orthorhombic Li₂Mg₂(SO₄)₃ (space group Pbcn), C_O, 8d: 0.18, 0.17, 0.74
functional: r2SCAN with HSE06 band edges
remark: further charges may be stable
(+/0) level relative to the valence band maximum: 3.56 eV
(+/0) level's depth below the conduction band minimum: 4.20 eV
(−/2−) level relative to the valence band maximum: 6.06 eV
(−/2−) level's depth below the conduction band minimum: 1.71 eV

K2AuP (space group Cmcm), S on P's site
functional: hybrid DFT (HSE06)
(+/0) level relative to the valence band maximum: 1.46 eV
(+/0) level's depth below the conduction band minimum: 0.04 eV

wurtzite AlN (space group P63mc), Ca on Al's site next to a vacancy of Al
functional: DFT (r2SCAN)
remark: the host may rearrange around Ca_Al–v_Al(0); the host may rearrange around Ca_Al–v_Al(-1); Ca_Al–v_Al can rearrange into a lower defect
(0/−) level relative to the valence band maximum: 1.28 eV

tetragonal MgIn₂SnAs₄ (space group I4̄2m), Zr_In
functional: hybrid DFT (HSE06)
(+/0) level relative to the valence band maximum: 0.92 eV
(+/0) level's depth below the conduction band minimum: 0.00 eV

rhombohedral InGeTe₃ (space group R3̄), I_Te
functional: DD-RSH-CAM
(+/0) level relative to the valence band maximum: 1.23 eV
(+/0) level's depth below the conduction band minimum: 0.00 eV

wurtzite BeO (space group P6₃mc), V_Be-Li_Be pair
functional: hybrid DFT (HSE06)
remark: Li_Be–v_Be(+1) can rearrange into a lower defect; Li_Be–v_Be can rearrange into a lower defect
(+/0) level relative to the valence band maximum: 0.40 eV
(+/0) level's depth below the conduction band minimum: 9.18 eV

tetragonal LaNbO₄, Mg_La
functional: DD-RSH-CAM
(2+/+) level relative to the valence band maximum: 1.94 eV
(2+/+) level's depth below the conduction band minimum: 5.11 eV
(+/−) level relative to the valence band maximum: 2.08 eV
(+/−) level's depth below the conduction band minimum: 4.97 eV

C-type Y₂O₃, Ca_Y
functional: PBE0
(0/−) level relative to the valence band maximum: 0.98 eV

triclinic ordered Hf₀.₈₇₅Zr₀.₁₂₅O₂ (space group P1), Al_Hf, site 1a: 0.53 0.03 0.56
functional: hybrid DFT (HSE06)
(+/−) level relative to the valence band maximum: 1.27 eV
(+/−) level's depth below the conduction band minimum: 4.63 eV

monoclinic ordered Hf₀.₅Zr₀.₅O₂ (space group Pc), Y_Hf-La_Hf pair, ordered alloy
functional: hybrid DFT (HSE06)
remark: the host may rearrange around La_Hf–Y_Hf(+1)
(+/0) level relative to the valence band maximum: 0.62 eV
(+/0) level's depth below the conduction band minimum: 4.97 eV

monoclinic ordered CuGaSe₀.₅S₁.₅ (space group C2), N_S, 2b site (0, 0.24, 0.5)
functional: DD-RSH-CAM
remark: further charges may be stable
(0/−) level relative to the valence band maximum: 1.15 eV
(0/−) level's depth below the conduction band minimum: 1.37 eV

Sb4(P2Se6)3 (space group P21/c), interstitial H
functional: DD-RSH-CAM
(+/−) level relative to the valence band maximum: 1.43 eV
(+/−) level's depth below the conduction band minimum: 0.79 eV

orthorhombic GaTeCl (space group Pnnm), Clᵢ
functional: DD-RSH-CAM
(+/−) level relative to the valence band maximum: 1.61 eV
(+/−) level's depth below the conduction band minimum: 1.99 eV

monoclinic NaSbS2 (space group C2/c), Sn on Sb's site
functional: r2SCAN with HSE06 band edges
remark: further charges may be stable
(0/−) level relative to the valence band maximum: 0.48 eV
(0/−) level's depth below the conduction band minimum: 1.09 eV

hexagonal CaP (space group P6̄2m), Ge_P, 4h site at (1/3, 2/3, 0.2)
functional: hybrid DFT (HSE06)
(+/0) level relative to the valence band maximum: 0.11 eV
(+/0) level's depth below the conduction band minimum: 0.90 eV
(0/−) level relative to the valence band maximum: 0.52 eV
(0/−) level's depth below the conduction band minimum: 0.49 eV

monoclinic ZrO2 (space group P21/c), Hf on Zr's site next to Si on Zr's site
functional: PBE0
remark: some electrons of Hf_Zr–Si_Zr(-2) may be the host's own
(−/2−) level relative to the valence band maximum: 5.23 eV

rutile SnO₂ (space group P4₂/mnm), V_Sn-Sb_Sn pair
functional: DFT (r2SCAN)
remark: the host may rearrange around Sb_Sn–v_Sn(0); Sb_Sn–v_Sn can rearrange into a lower defect
(0/2−) level relative to the valence band maximum: 0.97 eV

monoclinic Cu₂CdGeSe₂S₂ (space group C2), V_Cd
functional: r2SCAN with HSE06 band edges
(0/−) level relative to the valence band maximum: 0.05 eV
(0/−) level's depth below the conduction band minimum: 1.15 eV
(−/2−) level relative to the valence band maximum: 0.21 eV
(−/2−) level's depth below the conduction band minimum: 0.99 eV

triclinic RbZn₂(HPO₄)(PO₄) (space group P1̄), Li_Zn, Wyck. 2i, x/a = 0.31, y/b = 0.39, z/c = 0.89
functional: hybrid DFT (HSE06)
remark: further charges may be stable
(0/−) level relative to the valence band maximum: 0.98 eV
(0/−) level's depth below the conduction band minimum: 4.98 eV

4H-SiC, S_C-O_C pair
functional: DFT (r2SCAN)
(2+/+) level relative to the valence band maximum: 2.24 eV
(+/0) level relative to the valence band maximum: 2.47 eV

molybdenite (MoS₂) (space group P6₃/mmc), Y_Mo
functional: r2SCAN+rVV10 with HSE06 band edges
remark: further charges may be stable
(0/−) level relative to the valence band maximum: 0.15 eV
(0/−) level's depth below the conduction band minimum: 1.32 eV

langasite-type La₃Ga₅SnO₁₄, V_Sn
functional: hybrid DFT (HSE06)
remark: By its imaginary polar vibration the perfect crystal would distort at 0 K, and these numbers are for the undistorted form
(+/0) level relative to the valence band maximum: 1.19 eV
(+/0) level's depth below the conduction band minimum: 3.99 eV
(0/−) level relative to the valence band maximum: 1.80 eV
(0/−) level's depth below the conduction band minimum: 3.38 eV

monoclinic Sr₄Bi₂O₉ (space group P2₁/c), Cr_Bi, Wyckoff 4e, x = 0.33, y = 0.51, z = 0.84
functional: hybrid DFT (HSE06)
remark: further charges may be stable
(+/0) level relative to the valence band maximum: 1.38 eV
(+/0) level's depth below the conduction band minimum: 0.98 eV

monoclinic ZnInGeAs₃ (space group Cm), Zn_In
functional: hybrid DFT (HSE06)
(0/−) level relative to the valence band maximum: 0.05 eV
(0/−) level's depth below the conduction band minimum: 0.26 eV

triclinic Sr₃Ga₄O₉ (space group P1̄), Gaᵢ
functional: r2SCAN with HSE06 band edges
remark: further charges may be stable
(3+/+) level relative to the valence band maximum: 2.45 eV
(3+/+) level's depth below the conduction band minimum: 2.19 eV

alpha-B₆O, C_O
functional: hybrid DFT (HSE06)
remark: further charges may be stable
(0/−) level relative to the valence band maximum: 2.13 eV
(0/−) level's depth below the conduction band minimum: 0.68 eV

trigonal ScAlTeO₆ (space group P3̄1c), V_Al
functional: hybrid DFT (HSE06)
remark: further charges may be stable
(2+/+) level relative to the valence band maximum: 1.08 eV
(2+/+) level's depth below the conduction band minimum: 4.21 eV
(+/−) level relative to the valence band maximum: 1.47 eV
(+/−) level's depth below the conduction band minimum: 3.82 eV
(−/3−) level relative to the valence band maximum: 1.95 eV
(−/3−) level's depth below the conduction band minimum: 3.34 eV

In2AlSb3 (space group I-4m2), Sn on In's site
functional: r2SCAN+rVV10 with HSE06 band edges
(+/0) level relative to the valence band maximum: 0.93 eV
(+/0) level's depth below the conduction band minimum: 0.00 eV

pyrochlore Tm₂Ti₂O₇, Al_Ti
functional: r2SCAN with HSE06 band edges
remark: further charges may be stable; 4f levels left out
(2+/−) level relative to the valence band maximum: 0.90 eV
(2+/−) level's depth below the conduction band minimum: 3.52 eV

vysotskite (PdS), Cl_S
functional: hybrid DFT (HSE06)
(+/0) level relative to the valence band maximum: 0.83 eV
(+/0) level's depth below the conduction band minimum: 0.02 eV

tetragonal BaMgO₂ (space group P4/nmm), N_O, Wyckoff site 2c, atomic coordinates 0.25, 0.25, 0.66
functional: r2SCAN with HSE06 band edges
(+/0) level relative to the valence band maximum: 1.09 eV
(+/0) level's depth below the conduction band minimum: 3.10 eV
(0/−) level relative to the valence band maximum: 2.52 eV
(0/−) level's depth below the conduction band minimum: 1.67 eV

chalcopyrite-type CuPN₂, Ag_Cu
functional: r2SCAN with HSE06 band edges
(+/0) level relative to the valence band maximum: 0.10 eV
(+/0) level's depth below the conduction band minimum: 3.19 eV